- Co2PdPtNi8 (C2/m): hybrid DFT (HSE06) (remark: doubtful) formation energy -0.23 eV per atom
- HfZrBi (Pnma): BLYP (remark: doubtful: it includes the strain energy of another functional's geometry) formation energy -0.05 eV per atom
- 3R-ScAgO2: optB88-vdW formation energy -2.58 eV per atom
- Hg2SO4 (P2/c): MACE-MPA-0+D3(BJ) (machine-learned potential) formation energy -1.15 eV per atom; vs lab value: formation enthalpy = -741.99 kJ/mol (298 K)